Calculated properties

Crystal	Space group	Method	Enthalpy of formation [eV per atom]
trigonal Zn$_{6}$STe$_{5}$	P3m1, trigonal	DFT-LDA	-0.44